| Formula | Symmetry | Theory | Remark | net magnetic moment μ [μ_B/atom] |
|---|---|---|---|---|
| Tm5Te8 | C2/m | r²SCAN+rVV10 | 4f moments left out | 0.0 |
| HoNiGe3 | Cmmm | DFT (r2SCAN) | 4f moments left out | 0.0 |